We ran PBEsol on a neutral aluminum vacancy (V_Al) in YAu₂GaAl in P4/nmm (calculated in a cell of 30 atoms) and found that its DOS near E_F (about ±0.4 eV) is 0.507 states/eV per atom. We ran r2SCAN on a neutral palladium-on-hafnium antisite defect (Pd_Hf) in HfPdCu in P4/nmm (calculated in a cell of 24 atoms) and found that its DOS near E_F (about ±0.4 eV) is 0.443 states/eV per atom. When a neutral Al-on-Y antisite in LaYZnAl in F-43m (32-atom cell) is calculated with PBEsol, the DOS near E_F (about ±0.4 eV) is 0.759 states/eV per atom. We ran PBEsol on a potassium-for-strontium substitution (K_Sr) in SrZnF₅ in C2/c (site fraction 1/4) (remark: doubtful: the average over energy may be far from the value at the Fermi level itself, and can even change the other way) and found that its DOS near E_F (about ±0.4 eV) is 0.998 states/eV per atom. We ran PBEsol on a scandium-for-tantalum substitution (Sc_Ta) (next to 12 Co, 3 Ta and 1 W) in Ta₂WMoCo₈ in P3m1 (site fraction 1/6) and found that its DOS near E_F (about ±0.4 eV) is 1.450 states/eV per atom, its spin polarization near the Fermi level is -7.92 %, its net spin magnetisation per cell is 8.588 Bohr magnetons and its maximum local spin moment is 0.551 Bohr magnetons. We ran AM05 on K substituting for Sr in SrPd2Ge2 in I4/mmm (1 in 5) and found that its DOS near E_F (about ±0.4 eV) is 0.525 states/eV per atom. We ran PBEsol on Cu₆Se₃SCl₄ in R3 and found that its DOS near E_F (about ±0.4 eV) is 0.830 states/eV per atom and its mixing energy relative to Cu₃Se₂Cl₂ and Cu₃S₂Cl₂ in the I213 structure is -0.455 meV/atom. We ran HSEsol on a silicon-for-carbon substitution (Si_C) in TiTaC₂ in I4₁/amd (site fraction 1/16) and found that its DOS near E_F (about ±0.4 eV) is 0.233 states/eV per atom. We ran GAM on RuPb2 in P4/mmm and found that its DOS near E_F (about ±0.4 eV) is 1.095 states/eV per atom. When Ni substituting for Ir in Ir2Co3 in I4/mmm (1 in 10) is calculated with r2SCAN, the DOS near E_F (about ±0.4 eV) is 1.080 states/eV per atom, the spin polarization near the Fermi level is -42.34 %, the net spin magnetisation per cell is 32.35 Bohr magnetons and the maximum local spin moment is 2.045 Bohr magnetons. When a neutral silicon vacancy (V_Si) (site 2 of 6) in GeSi₆C₆Sn in Cm (calculated in a cell of 28 atoms) is calculated with HSE06, the DOS near E_F (about ±0.4 eV) is 0.007 states/eV per atom. When a mercury-for-gold substitution (Hg_Au) (12-fold site) in Au₇Cu₂ in P6̄2m (site fraction 1/21) is calculated with r2SCAN+rVV10, the DOS near E_F (about ±0.4 eV) is 0.291 states/eV per atom. When a neutral oxygen vacancy (Vac_O) (next to 2 V and 1 W) in W₂TiVO₈ in P2/m (calculated in a cell of 24 atoms) is calculated with r2SCAN (remark: not the ground state), the DOS near E_F (about ±0.4 eV) is 0.330 states/eV per atom, the spin polarization near the Fermi level is 27.29 %, the net spin magnetisation per cell is 5.969 Bohr magnetons and the maximum local spin moment is 1.809 Bohr magnetons. We ran r2SCAN on a selenium-for-phosphorus substitution (Se_P) in BaPdCu₅P₂ in P4/mmm (site fraction 1/8) and found that its DOS near E_F (about ±0.4 eV) is 0.352 states/eV per atom. We ran HSE06 on Nb₃MoRu in C2/c and found that its DOS near E_F (about ±0.4 eV) is 0.337 states/eV per atom. We ran r2SCAN on a tantalum-for-hafnium substitution (Ta_Hf) (4-fold site) in Hf₂Ti₆C₅ in Cm (site fraction 1/4) and found that its DOS near E_F (about ±0.4 eV) is 0.441 states/eV per atom. When FePd2Ni5 in I4/mmm is calculated with PBEsol, the DOS near E_F (about ±0.4 eV) is 1.081 states/eV per atom, the spin polarization near the Fermi level is -44.29 % and the maximum local spin moment is 2.866 Bohr magnetons. When a nitrogen-for-carbon substitution (N_C) in rock-salt columbium carbide in Fm3̄m (x_N = 6.25%) is calculated with rev-vdW-DF2, the DOS near E_F (about ±0.4 eV) is 0.352 states/eV per atom. We ran TASK on a lanthanum-for-strontium substitution (La_Sr) in SrTiVO₅ in C2/c (site fraction 1/4) and found that its DOS near E_F (about ±0.4 eV) is 0.209 states/eV per atom, its spin polarization near the Fermi level is 98.53 %, its net spin magnetisation per cell is 5 Bohr magnetons and its maximum local spin moment is 1.181 Bohr magnetons. We ran HSE06 on a neutral barium interstitial (Baᵢ) in Ba₂Sr₃Ga₅Sn in P6̄m2 (calculated in a cell of 33 atoms) and found that its DOS near E_F (about ±0.4 eV) is 0.234 states/eV per atom. We ran WC on a zirconium-for-hafnium substitution (Zr_Hf) in Hf₂VRh₅ in Pbam (site fraction 1/8) and found that its DOS near E_F (about ±0.4 eV) is 0.756 states/eV per atom. When Ca₃ZnN in Pm3̄m is calculated with PBEsol, the DOS near E_F (about ±0.4 eV) is 0.648 states/eV per atom, the Voigt–Reuss–Hill shear modulus is 35.19 GPa, the Young's modulus E in the Hill approximation is 85.79 GPa, the stiffness matrix element C11 is 101.2 GPa, the stiffness matrix element C12 is 25.76 GPa and the stiffness matrix element C44 is 33.58 GPa. We ran AM05 on a niobium-for-tungsten substitution (Nb_W) in TaWMo₃ in I4mm (site fraction 1/5) and found that its DOS near E_F (about ±0.4 eV) is 0.445 states/eV per atom. We ran PBEsol on Cd substituting for Nb (site 2 of 2) in NbPt3 in P21/m (1 in 8) and found that its DOS near E_F (about ±0.4 eV) is 0.589 states/eV per atom.